crystal  case  theory  remark  result
4H-SiC/SiO2 heterostructure formed on the polar faces  C atom (bonded to 1 B at 1.66 Å and 3 Si at 1.88 to 1.98 Å; bonded to the added B; 1.3 Å into the 4H-SiC from the interface at the Si face (0001) of 4H-SiC) at a Si dangling bond (backed by three C) with B in place of the Si (charge 0; 1.2 Å into the 4H-SiC from the interface at the Si face (0001) of 4H-SiC) in a stack  HSE06 ΔSCF  atoms' shifts narrowly missed their lab check; one small model of the interface  core-level C 1s binding-energy shift (relative to the mean line inside the 4H-SiC without the defect) 0.42 eV
dried non-crystalline SiO2 with strained, surface-exposed Si and free OH at an areal density of 1.4 nm⁻²  C atom (in C6H16HfN2; bonded to 3 H and N; C-N 1.44 Å) of reacted Hf(NEtMe)4 (split into C6H16HfN2 (on O and Si) and 2 × C3H8N (on Si)), surface coverage 0.69 nm⁻²  HSE06 ΔSCF on r²SCAN+rVV10 geometries  not checked against measurements; one small patch, and a learned potential made the glass; the surface is metastable, as it has a lower form; other products may be lower  core-level C 1s binding-energy shift (relative to C bonded to 3 H and N in gaseous Hf(NEtMe)4, a mean over 4 such atoms) 0.50 eV
clean wurtzite ZnO(10-10)  C atom (in C6H18HfN3; bonded to 3 H and N; one of 6 alike) of the adsorbed product of the step Hf(NMe2)4 → Hf(NMe2)3* + NMe2*, surface coverage 0.75 nm⁻²  HSE06 ΔSCF on r²SCAN+rVV10 geometries  not checked against measurements; the product may have lower forms  core-level C 1s binding-energy shift (relative to C bonded to 3 H and N in gaseous Hf(NMe2)4, a mean over 8 such atoms) -0.13 eV
hydroxylated α-Al2O3(0001) termination with 15.3 μ-OH/nm²  C atom (in CH3Al; bonded to 3 H and Al) of the adsorbed product of the step O-H* + O-AlMe2* → (O)2AlMe* + CH4 (earlier: AlMe3 monomer binds at O-H and loses Me as CH4), surface coverage 0.73 nm⁻²  HSE06 ΔSCF on r²SCAN+rVV10 geometries  not checked against measurements; the product may have lower forms  core-level C 1s binding-energy shift (relative to C bonded to 3 H and Al in gaseous AlMe3) -1.67 eV
amorphous Ta2O5 bearing 4.7 OH groups per square nanometer  C atom (in C2H6AlO; bonded to 2 H, C and Al) of the adsorbed product of the step O-AlEt2* + H2O → O-AlEt(OH)* + C2H6 (earlier: AlEt3 monomer binds at O-H and loses Et as C2H6), surface coverage 0.79 nm⁻²  HSE06 ΔSCF on r²SCAN+rVV10 geometries  not checked against measurements; one small patch, and a learned potential made the glass; the surface is metastable, as it has a lower form; the product may have lower forms  core-level C 1s binding-energy shift (relative to C bonded to 2 H, C and Al in gaseous AlEt3) -1.71 eV
clean (111) surface of copper  C atom (bonded to 3 H and C; one of 2 alike) of intact adsorbed 3-hexyne, surface coverage 0.67 nm⁻²  PBEsol ΔSCF on r²SCAN+rVV10 geometries  not checked against measurements  core-level C 1s binding-energy shift (relative to C bonded to 3 H and C in gaseous hexyne, after adding the adsorbate-free surface's work function) -1.21 eV
clean (111) surface of aluminum  C atom (bonded to 3 H and N; C-N 1.45 Å; one of 4 alike) of intact adsorbed Sn(NMe2)4, surface coverage 0.91 nm⁻²  r²SCAN ΔSCF on r²SCAN+rVV10 geometries  not checked against measurements; partly dissociated, with a bond stretched by over 18%; at best metastable, as a reacted form is lower; the hole is probably overscreened in this small cell; a charge-transfer final state, so the main line may lie higher  core-level C 1s binding-energy shift (relative to C bonded to 3 H and N in gaseous Sn(NMe2)4, after adding the adsorbate-free surface's work function) -1.19 eV; final-state (screening) part of the C 1s shift (relative to C bonded to 3 H and N in gaseous Sn(NMe2)4, after adding the adsorbate-free surface's work function) -1.47 eV
clean (110) surface of tungsten  C atom (bonded to H and 2 C, and to W of the surface; one of 2 alike) of intact adsorbed PhSH, surface coverage 0.88 nm⁻²  PBEsol ΔSCF on r²SCAN+rVV10 geometries  not checked against measurements; at best metastable, as a reacted form is lower  core-level C 1s binding-energy shift (relative to C bonded to H and 2 C in gaseous PhSH, C-C 1.39 Å, the higher in binding energy of 2 such, after adding the adsorbate-free surface's work function) -1.44 eV
4H-SiC  Ti dopant on a Si site paired with a H interstitial defect (Ti_Si–H_i), 4H polytype, charge +1, on the Si site with 4 C at 1.88 to 1.89 Å, atom: C with 1 H at 1.08 Å and 3 Si at 1.87 Å, 1.1 Å from the defect  PBEsol ΔSCF on r²SCAN geometries  such values missed their lab check; it made C-H's shift too negative  core-level C 1s binding-energy shift (relative to the same site in the perfect crystal) 0.73 eV; core-level C 1s binding-energy shift (relative to the mean over C's sites in the perfect crystal) 0.76 eV
fluorinated m-HfO2(001) with 7.6 bridging F/nm²  C atom (bonded to 2 C and N) of intact adsorbed aniline, surface coverage 0.95 nm⁻²  PBEsol ΔSCF on r²SCAN+rVV10 geometries  not checked against measurements; one of several forms of this termination; the surface is metastable, as it has a lower form  core-level C 1s binding-energy shift (relative to C bonded to N and 2 C in gaseous aniline) -0.01 eV
clean (111) surface of Cu2O  C atom (bonded to H, N and C; one of 2 alike) of intact adsorbed pyridine, surface coverage 0.81 nm⁻²  HSE06 ΔSCF on r²SCAN+rVV10 geometries  not checked against measurements; another termination may be more stable; the surface is metastable, as it has a lower form; includes a rearrangement of the slab; less sure, as electrons probably drifted into a level that the hole pulls down  core-level C 1s binding-energy shift (relative to C bonded to H, N and C in gaseous pyridine) 0.07 eV
clean (100) surface of MgO  C atom (in C5H7O2; bonded to 3 H and C; one of 2 alike) of reacted acetylacetone (enol) (split into C5H7O2 (on Mg) and H (on O)), surface coverage 0.71 nm⁻²  r²SCAN ΔSCF on r²SCAN+rVV10 geometries  not checked against measurements; other products may be lower  core-level C 1s binding-energy shift (relative to C bonded to 3 H and C in gaseous Hacac, a mean over 2 such atoms) -1.52 eV; initial-state part of the C 1s shift (relative to C bonded to 3 H and C in gaseous Hacac, a mean over 2 such atoms) -0.62 eV; final-state (screening) part of the C 1s shift (relative to C bonded to 3 H and C in gaseous Hacac, a mean over 2 such atoms) -0.90 eV
clean (100) surface of TiN  C atom (in C4H12HfN2; bonded to 3 H and N; C-N 1.44 Å) of the adsorbed product of the step Hf(NMe2)3* → Hf(NMe2)2* + NMe2* (earlier: Hf(NMe2)4 dissociates at its bond to NMe2), surface coverage 0.86 nm⁻²  RPBE ΔSCF on r²SCAN+rVV10 geometries  not checked against measurements; the program warned about the relaxation's electronic state; the product may have lower forms; the hole is probably overscreened in this small cell  core-level C 1s binding-energy shift (relative to C bonded to 3 H and N in gaseous Hf(NMe2)4, a mean over 8 such atoms, after adding the adsorbate-free surface's work function) -1.88 eV
In2O3(111) (bixbyite, hydroxylated, bridging OH: 3.4 nm⁻²)  C atom (in C5H7O2; bonded to O and 2 C; one of 2 alike) of reacted acetylacetone (enol) (split into C5H7O2 (on In) and H (on O)), surface coverage 0.56 nm⁻²  PBEsol ΔSCF on r²SCAN+rVV10 geometries  not checked against measurements; other products may be lower; less sure, as electrons probably drifted into a level that the hole pulls down  core-level C 1s binding-energy shift (relative to C bonded to O and 2 C in gaseous Hacac, C-O 1.25 Å, C-C 1.43 to 1.50 Å) -1.57 eV
(0001) face of hexagonal-phase La2O3 after hydroxylation, with OH at an areal density of 10.0 nm⁻²  C atom (in C2H5Zn; bonded to 3 H and C) of the adsorbed product of the step O-H* + ZnEt2 → O-ZnEt* + C2H6, surface coverage 0.83 nm⁻²  PBEsol ΔSCF on r²SCAN+rVV10 geometries  not checked against measurements; one of several forms of this termination; the surface is metastable, as it has a lower form; the product may have lower forms; a little less sure, as it converged slowly  core-level C 1s binding-energy shift (relative to C bonded to 3 H and C in gaseous ZnEt2) -1.73 eV
(0001)-oriented AlN with three-quarters of a monolayer of fluorine atoms, referenced to the topmost aluminum layer  C atom (bonded to 3 H and Si, and to Al of the surface) of intact adsorbed SiMe3(NMe2), surface coverage 1.00 nm⁻²  PBEsol ΔSCF on r²SCAN+rVV10 geometries  not checked against measurements; the slab has an unscreened polarization field; a bond of the surface opens  core-level C 1s binding-energy shift (relative to C bonded to 3 H and Si in gaseous SiMe3(NMe2)) 0.62 eV